Simulation summary

| compound | symmetry | case | method | result |
|---|---|---|---|---|
| Pt5NiAs (platinum nickel arsenide) | Pmmm | Pb substituting for As, on 1 of 4 sublattice sites | HISS | D(E) averaged from about 0.4 eV below to about 0.4 eV above EF 0.338 states/eV per atom; total spin moment per cell 0.000 μB; highest spin moment of any atom 1.679 μB |
| Cu3PS4 | P-43m | neutral P-on-Cu antisite, 32-site supercell | r2SCAN+rVV10 | D(E) averaged from about 0.4 eV below to about 0.4 eV above EF 0.102 states/eV per atom |
| Hf2PdCu2 | P4/mbm | - | r²SCAN | D(E) averaged from about 0.4 eV below to about 0.4 eV above EF 0.707 states/eV per atom |
| Mg2Pd3Sn3 intermetallic | P63/mcm | Cd substituting for Mg, on 1 of 8 sublattice sites | r2SCAN+SOC | D(E) averaged from about 0.4 eV below to about 0.4 eV above EF 0.317 states/eV per atom |
| TaPt2Se6 (tantalum platinum selenide) | P-3m1 | vanadium substituting for Ta, on 1 of 4 sublattice sites | r2SCAN+D3(BJ) | D(E) averaged from about 0.4 eV below to about 0.4 eV above EF 0.203 states/eV per atom; spin polarization near the Fermi level 19.60 %; total spin moment per cell 2.899 μB; highest spin moment of any atom 2.245 μB |
| Pt2NiAgCu8 intermetallic | P2/m | neutral Cu-on-Pt antisite, 24-site supercell | r²SCAN | D(E) averaged from about 0.4 eV below to about 0.4 eV above EF 0.462 states/eV per atom |
| GeSi3C | R3m | Al substituting for Si (site 3 of 6), on 1 of 18 sublattice sites | r²SCAN | D(E) averaged from about 0.4 eV below to about 0.4 eV above EF 0.106 states/eV per atom |
| Sr2AuSb (strontium gold antimonide) | P4/mmm | neutral Au self-interstitial, 32-site supercell | GGA-PBEsol | D(E) averaged from about 0.4 eV below to about 0.4 eV above EF 0.326 states/eV per atom |
| CuPS | Pnma | - | r²SCAN | D(E) averaged from about 0.4 eV below to about 0.4 eV above EF 0.076 states/eV per atom |
| palladosilicide (Pd2Si) | - | - | mBEEF | D(E) averaged from about 0.4 eV below to about 0.4 eV above EF 0.209 states/eV per atom |
| Re4Al11 intermetallic | P-1 | Ge substituting for Al (site 2 of 6), Ge doping level: 4.55% | HSE | D(E) averaged from about 0.4 eV below to about 0.4 eV above EF 0.150 states/eV per atom |
| Ti2WNb2C5 (titanium tungsten niobium carbide) | R3m | neutral Ti vacancy (site 2 of 2), 40-site supercell | HSE | D(E) averaged from about 0.4 eV below to about 0.4 eV above EF 0.223 states/eV per atom |
| YPt2B2C | I4/mmm | N substituting for C, 20% N | MS0 | D(E) averaged from about 0.4 eV below to about 0.4 eV above EF 0.267 states/eV per atom |
| G-phase MnAl12 | - | Pb substituting for Mn, on 1 of 4 sublattice sites | r²SCAN | D(E) averaged from about 0.4 eV below to about 0.4 eV above EF 0.354 states/eV per atom |
| Ga3Al3NAs5 | Pm | - | r²SCAN | D(E) averaged from about 0.4 eV below to about 0.4 eV above EF 0.019 states/eV per atom |
| CaC6 | P63/mmc | neutral Ca vacancy, 42-atom cell | HISS | D(E) averaged from about 0.4 eV below to about 0.4 eV above EF 0.168 states/eV per atom |